[RPBE] ErMn6Sn6 (P6/mmm), (0001) surface: ΔE_ads(CO) at the RPBE level = -1.09 eV, ΔE_ads(COOH) at the RPBE level = -0.10 eV, DFT-RPBE adsorption energy of CO relative to that of COOH = -1.00 eV